Calculated properties

Crystal; Space group; Case; Functional; ΔH_f [eV atom⁻¹]
LiMn3Fe3P4; P-6m2; -; r2SCAN; -0.52
Ce2Rh6B; Fm-3m; spin polarisation off; r2SCAN; -0.81
Li2TiSiO5; P-1; -; r2SCAN+U; -2.95
BiSbTeSe2; R3m; -; r2SCAN+D4; -0.27
Ba2Ir4B; F-43m; spin polarisation off; r2SCAN; -0.26
Lu6Os7Ge5; P-62m; -; r2SCAN; -0.55
V2W3GeC4; P-6m2; spin polarisation off; r2SCAN; -0.25
LiSi2BO6; C2; -; PBE; -2.59
CaMn3Fe3GeP3; P-6m2; -; PBE; -0.47
Pb2SbF7; C2/c; -; PBE; -2.35
RbAuI2; P6_222; -; PBE; -0.74
AuGaCl5; C222; spin polarisation off; r2SCAN+D4; -0.85
OsGe; P2_13; spin polarisation off; r2SCAN; 0.12
HfNBr; P4/nmm; -; r2SCAN+rVV10; -1.77
Mn5Ni2Zn2Ga; C2/m; -; r2SCAN; -0.20
NaGdS2; R-3m; -; PBE; -1.86